Simulation summary

formula	symmetry	system	functional	remark	result
amorphous Si3N4, surface groups: 4.3 NH2/nm² + 4.3 NH/nm²	-	reaction [C2F3O2]* + Ru(tmm)(CO)3 → [C2F3O2]Ru(tmm)(CO)2* + CO (Ru(tmm)(CO)3 = tricarbonyl(trimethylenemethane)ruthenium) at a full inhibitor layer of CF3COOH (bound by CF3COOH + NH2* → C2O2F3* + NH3; 3.4 per nm²), less one molecule per cell,, lateral cell area: 1.16 nm²	rev-vdW-DF2//r²SCAN+rVV10	not checked against measurements; its edge-sharing tetrahedra may be unusually reactive; one patch of a glass that a learned potential made; the separated products may be too high; the slab has a lower form	reaction energy from the separated reactants to the separated products 1.12 eV
fluorite-type CoSi2	No. 225	In_Co	RPBE	not checked against measurements	defect relaxation volume 20.2 Å3; formation energy sensitivity to equibiaxial tensile strain in the (001) plane, ∂E_form/∂ε -161 meV/%; dE_f/dε (uniaxial stress ∥ [100], tensile ε > 0) -50 meV/%